First-principles data

With PET-OMat-S (machine-learned potential), we obtain for V<sub>Si</sub><sup>0</sup> (site 2 of 4) in Ge<sub>2</sub>Si (P3m1) (Si-rich environment, 36 atoms per supercell) a defect formation energy of 2.38 eV.

With DFT (PBE), we obtain for V<sub>Si</sub><sup>0</sup> (site 1 of 2) in MoSiC<sub>2</sub> (P3m1) (32 atoms per supercell, pure elements as reference) a defect formation energy of 5.68 eV.

Calculations on V<sub>Bi</sub><sup>0</sup> in TaBiN<sub>2</sub>S (P-6m2) (30 atoms per supercell, pure elements as reference) with DFT (PBEsol) yield a defect formation energy of 2.17 eV.

With SevenNet-l3i5 (machine-learned potential), we obtain for V<sub>Al</sub><sup>0</sup> (5-fold site) in AlBN<sub>2</sub> (Cm) (-0.5% biaxial strain in the (001) plane of the ordered structure, 32-atom supercell, referenced to the pure elements) a defect formation energy of 5.42 eV.

Calculations on V<sub>S</sub><sup>0</sup> in MoWS<sub>2</sub>Se<sub>2</sub> (P-6m2) (24 atoms per supercell, pure elements as reference) with PET-OMAD-S (machine-learned potential) (remark: doubtful: it includes the strain energy of another functional's geometry) yield a defect formation energy of 3.42 eV.

Calculations on Ga<sub>P</sub><sup>0</sup> (next to 1 Al and 3 Ga) in AlGaInP<sub>3</sub> (P3m1) (24 atoms per supercell, pure elements as reference) with r2SCAN+rVV10 (remark: doubtful: it includes the strain energy of another functional's geometry) yield a defect formation energy of 2.55 eV.

Calculations on a neutral Sn interstitial in Hf2ZrSnO8 (Fmm2) (24-atom cell, from the pure elements) with DFT (PBEsol) (remark: doubtful: it relaxed to a cell whose proportions differ from the given one's by over 8%) yield a defect formation energy of 8.81 eV.

Calculations on a neutral W vacancy (next to 6 S) in WSSe (P-6m2) (24-atom cell, from the pure elements) with PBE+D3(BJ) yield a defect formation energy of 6.31 eV.

Calculations on V<sub>Te</sub><sup>0</sup> (6-fold site) in a sheet of SnSb<sub>2</sub>Te<sub>4</sub> (28 atoms per supercell, pure elements as reference) with PET-MAD-S 1.6 (machine-learned potential) yield a defect formation energy of 1.64 eV.

With rev-vdW-DF2, we obtain for V<sub>Ge</sub><sup>0</sup> (site 2 of 2) in ScGe<sub>2</sub>SbTe<sub>5</sub> (P3m1) (36 atoms per supercell, pure elements as reference) a defect formation energy of 0.38 eV.

Calculations on a neutral Sb-on-Te antisite (3-fold site) in SnSb2S2Te2 (R3m) (28-atom cell, from the pure elements) with optB88-vdW (remark: doubtful: it includes the strain energy of another functional's geometry) yield a defect formation energy of -0.02 eV.

Calculations on W<sub>Zn</sub><sup>0</sup> in cubic double perovskite barium zinc tungstate (40 atoms per supercell, pure elements as reference) with r2SCAN meta-GGA yield a defect formation energy of 1.55 eV.

With r2SCAN meta-GGA, we obtain for V<sub>C</sub><sup>0</sup> in MoWCSi (P3m1) (36 atoms per supercell, pure elements as reference) a defect formation energy of 1.81 eV.

With SevenNet-l3i5 (machine-learned potential), we obtain for a neutral Ge-on-Si antisite (site 2 of 2) in Sn3Si4Ge7 (I-4m2) (28-atom cell, from the pure elements) a defect formation energy of -0.14 eV.

Calculations on Ga<sub>i</sub><sup>0</sup> in Ga<sub>3</sub>Pd<sub>2</sub>La (P6/mmm) (36 atoms per supercell, pure elements as reference) with RPBE (remark: doubtful: it includes the strain energy of another functional's geometry) yield a defect formation energy of 2.17 eV.

Calculations on a neutral In-on-Al antisite in InAlN2 (P3m1) (36-atom cell, from the pure elements) with BLYP (remark: doubtful: it includes the strain energy of another functional's geometry) yield a defect formation energy of 3.76 eV.

Calculations on Te<sub>Pb</sub><sup>0</sup> in rock-salt lead(II) telluride (Fm-3m) (Te-rich environment, 32 atoms per supercell) with WC (remark: doubtful: it includes the strain energy of another functional's geometry) yield a defect formation energy of 0.89 eV.

Calculations on V<sub>Sc</sub><sup>0</sup> (site 1 of 2) in InScN<sub>2</sub> (P-1) (24 atoms per supercell, pure elements as reference) with DFT-LDA (remark: doubtful: it includes the strain energy of another functional's geometry) yield a defect formation energy of 9.52 eV.

Calculations on Cu<sub>i</sub><sup>0</sup> in tungsten(IV) oxide (P6<sub>3</sub>/mmc) (O-rich environment, 24 atoms per supercell) with rev-vdW-DF2 yield a defect formation energy of 2.98 eV.

With DFT (PBEsol), we obtain for a neutral In vacancy (4-fold site) in In2CS (R3m) (28-atom cell, from the pure elements) (remark: doubtful: it includes the strain energy of another functional's geometry) a defect formation energy of 2.81 eV.

Calculations on a neutral Se-on-Te antisite (next to 2 Bi and 1 Sc) in a sheet of BiScSeTe2 (20-atom cell, from the pure elements) with PET-OMAD-S (machine-learned potential) yield a defect formation energy of -0.41 eV.

Calculations on V<sub>Si</sub><sup>0</sup> (next to 5 Ge and 5 W) in WGeSi (Cm) (36 atoms per supercell, pure elements as reference) with DFT (PBEsol) yield a defect formation energy of 2.03 eV.

Calculations on V<sub>Mo</sub><sup>0</sup> in alpha-molybdenum(III) chloride (Cl-rich environment, 32 atoms per supercell) with DFT (PBE) (remark: doubtful: it includes the strain energy of another functional's geometry) yield a defect formation energy of -2.29 eV.

With PET-OMat-S+D3(BJ) (machine-learned potential), we obtain for H<sub>i</sub><sup>0</sup> in AlGaN<sub>2</sub> (Pmc2<sub>1</sub>) (32 atoms per supercell, pure elements as reference) a defect formation energy of 2.70 eV.